Relaxed structures from a DFT study of NH2NH adsorbed on Ru(0001) precovered with 11.8 F per nm²

They can include metastable forms and reference structures, such as a clean host or a free molecule. Learned potentials proposed many of the starting structures, and made any amorphous part.

A slab (F12H3N2Ru64), relaxed in rev-vdW-DF2 with the first 32 atoms held:
81
Lattice="10.8425 0 0 -5.4212 9.3898 0 0 0 22.5" pbc="T T F"
Ru 0 1.565 6
Ru 2.711 1.565 6
Ru 5.421 1.565 6
Ru 8.132 1.565 6
Ru -1.355 3.912 6
Ru 1.355 3.912 6
Ru 4.066 3.912 6
Ru 6.777 3.912 6
Ru -2.711 6.26 6
Ru 0 6.26 6
Ru 2.711 6.26 6
Ru 5.421 6.26 6
Ru -4.066 8.607 6
Ru -1.355 8.607 6
Ru 1.355 8.607 6
Ru 4.066 8.607 6
Ru 1.355 0.783 8.138
Ru 4.066 0.783 8.138
Ru 6.777 0.783 8.138
Ru 9.487 0.783 8.138
Ru 0 3.13 8.138
Ru 2.711 3.13 8.138
Ru 5.421 3.13 8.138
Ru 8.132 3.13 8.138
Ru -1.355 5.477 8.138
Ru 1.355 5.477 8.138
Ru 4.066 5.477 8.138
Ru 6.777 5.477 8.138
Ru -2.711 7.825 8.138
Ru 0 7.825 8.138
Ru 2.711 7.825 8.138
Ru 5.421 7.825 8.138
Ru 1.344 3.911 10.241
Ru 4.088 3.915 10.242
Ru 0.001 1.554 10.265
Ru 2.715 1.551 10.258
Ru 5.424 1.556 10.263
Ru 8.138 1.558 10.317
Ru -1.365 3.914 10.275
Ru 6.786 3.919 10.271
Ru -2.713 6.24 10.287
Ru 0.004 6.256 10.282
Ru 2.715 6.256 10.256
Ru 5.425 6.256 10.285
Ru -4.072 8.619 10.28
Ru -1.344 8.62 10.282
Ru 1.354 8.604 10.273
Ru 4.069 8.604 10.267
Ru 2.713 3.128 12.241
Ru 6.682 0.739 12.331
Ru 9.607 0.713 12.346
Ru 0.006 3.139 12.317
Ru 5.412 3.128 12.318
Ru 8.118 3.236 12.338
Ru 1.391 5.427 12.311
Ru 4.042 5.428 12.313
Ru -1.315 5.506 12.345
Ru -2.706 7.84 12.313
Ru -0.004 7.774 12.336
Ru 2.712 7.807 12.33
Ru 5.425 7.791 12.323
Ru 1.329 0.776 12.42
Ru 4.112 0.767 12.429
Ru 6.795 5.467 12.428
F 8.176 1.543 13.733
N 2.719 1.185 13.907
F 0.01 0.237 14.009
F 5.422 0.191 13.998
F 7.962 4.56 13.996
F -0.663 6.636 13.986
F 6.037 6.672 13.964
F -0.035 3.032 14.25
F 1.441 5.303 14.203
F 3.987 5.286 14.205
F -2.721 8.031 14.239
F 2.711 7.961 14.223
N 2.712 2.564 14.276
F 5.446 2.999 14.251
H 2.717 0.489 14.681
H 1.835 2.845 14.758
H 3.587 2.853 14.758

A slab (F12H3N2Ru64), relaxed in rev-vdW-DF2 with the first 32 atoms held:
81
Lattice="10.8425 0 0 -5.4212 9.3898 0 0 0 22.5" pbc="T T F"
Ru 0 1.565 6
Ru 2.711 1.565 6
Ru 5.421 1.565 6
Ru 8.132 1.565 6
Ru -1.355 3.912 6
Ru 1.355 3.912 6
Ru 4.066 3.912 6
Ru 6.777 3.912 6
Ru -2.711 6.26 6
Ru 0 6.26 6
Ru 2.711 6.26 6
Ru 5.421 6.26 6
Ru -4.066 8.607 6
Ru -1.355 8.607 6
Ru 1.355 8.607 6
Ru 4.066 8.607 6
Ru 1.355 0.783 8.138
Ru 4.066 0.783 8.138
Ru 6.777 0.783 8.138
Ru 9.487 0.783 8.138
Ru 0 3.13 8.138
Ru 2.711 3.13 8.138
Ru 5.421 3.13 8.138
Ru 8.132 3.13 8.138
Ru -1.355 5.477 8.138
Ru 1.355 5.477 8.138
Ru 4.066 5.477 8.138
Ru 6.777 5.477 8.138
Ru -2.711 7.825 8.138
Ru 0 7.825 8.138
Ru 2.711 7.825 8.138
Ru 5.421 7.825 8.138
Ru 2.712 6.239 10.243
Ru 1.345 8.613 10.246
Ru 4.077 8.614 10.244
Ru 8.133 1.544 10.271
Ru 0.015 1.57 10.3
Ru 2.712 1.565 10.26
Ru 5.408 1.57 10.301
Ru -1.347 3.913 10.269
Ru 1.35 3.915 10.269
Ru 4.073 3.911 10.269
Ru 6.767 3.915 10.27
Ru -0.004 6.248 10.27
Ru 5.432 6.25 10.267
Ru -2.709 6.263 10.321
Ru -4.063 8.608 10.26
Ru -1.356 8.609 10.26
Ru 2.708 7.807 12.241
Ru 1.443 0.732 12.328
Ru 3.988 0.744 12.319
Ru 2.707 3.145 12.326
Ru 8.128 3.092 12.303
Ru 1.382 5.511 12.32
Ru 4.046 5.506 12.319
Ru 0.003 7.827 12.308
Ru 5.413 7.826 12.307
Ru -2.715 7.92 12.325
Ru 6.881 0.715 12.385
Ru 9.391 0.722 12.377
Ru -0.035 3.228 12.365
Ru 5.445 3.233 12.369
Ru -1.276 5.393 12.381
Ru 6.702 5.404 12.375
F 0.066 1.509 13.748
F 5.383 1.519 13.746
F -2.697 6.338 13.747
N 8.138 0.288 13.998
F -0.618 4.327 14.043
F 6.046 4.341 14.04
F -2.716 9.384 13.974
F 8.13 2.895 14.226
F 2.704 2.987 14.222
F 1.449 5.67 14.215
F 3.974 5.664 14.215
F -0.044 7.968 14.244
F 5.458 7.964 14.245
N 2.717 8.285 14.307
H 8.141 0.947 14.796
H 1.845 7.972 14.774
H 3.596 7.973 14.763

A slab (F12H3N2Ru64), relaxed in rev-vdW-DF2 with the first 32 atoms held:
81
Lattice="10.8425 0 0 -5.4212 9.3898 0 0 0 22.5" pbc="T T F"
Ru 0 1.565 6
Ru 2.711 1.565 6
Ru 5.421 1.565 6
Ru 8.132 1.565 6
Ru -1.355 3.912 6
Ru 1.355 3.912 6
Ru 4.066 3.912 6
Ru 6.777 3.912 6
Ru -2.711 6.26 6
Ru 0 6.26 6
Ru 2.711 6.26 6
Ru 5.421 6.26 6
Ru -4.066 8.607 6
Ru -1.355 8.607 6
Ru 1.355 8.607 6
Ru 4.066 8.607 6
Ru 1.355 0.783 8.138
Ru 4.066 0.783 8.138
Ru 6.777 0.783 8.138
Ru 9.487 0.783 8.138
Ru 0 3.13 8.138
Ru 2.711 3.13 8.138
Ru 5.421 3.13 8.138
Ru 8.132 3.13 8.138
Ru -1.355 5.477 8.138
Ru 1.355 5.477 8.138
Ru 4.066 5.477 8.138
Ru 6.777 5.477 8.138
Ru -2.711 7.825 8.138
Ru 0 7.825 8.138
Ru 2.711 7.825 8.138
Ru 5.421 7.825 8.138
Ru 1.342 3.919 10.248
Ru 4.082 3.913 10.246
Ru -0.003 1.554 10.258
Ru 2.709 1.556 10.262
Ru 5.418 1.557 10.27
Ru 8.125 1.563 10.321
Ru -1.368 3.922 10.276
Ru 6.79 3.908 10.279
Ru -2.694 6.242 10.287
Ru -0.001 6.253 10.281
Ru 2.709 6.252 10.255
Ru 5.423 6.251 10.27
Ru -4.066 8.611 10.27
Ru -1.358 8.616 10.281
Ru 1.352 8.607 10.27
Ru 4.061 8.601 10.263
Ru 6.653 0.724 12.346
Ru 9.569 0.73 12.324
Ru 0.032 3.107 12.309
Ru 2.718 3.132 12.253
Ru 5.414 3.146 12.327
Ru 1.384 5.427 12.32
Ru 4.056 5.47 12.32
Ru 6.733 5.494 12.331
Ru -2.752 7.819 12.321
Ru -0.023 7.773 12.306
Ru 2.694 7.81 12.319
Ru 5.399 7.831 12.288
Ru 1.322 0.759 12.388
Ru 4.097 0.754 12.435
Ru 8.158 3.239 12.377
Ru -1.37 5.465 12.472
F 8.105 1.523 13.742
N 2.692 1.154 13.904
F 5.396 0.267 14.021
F -2.072 4.304 14.047
F -0.667 6.736 13.985
F 5.401 9.351 13.954
F 0.084 2.865 14.238
F 1.424 5.291 14.214
F 4.033 5.466 14.212
F 6.61 5.645 14.208
F -2.931 7.958 14.24
F 2.68 7.977 14.211
N 2.727 2.531 14.279
F 5.424 3.025 14.256
H 2.669 0.462 14.68
H 1.849 2.827 14.753
H 3.612 2.788 14.762
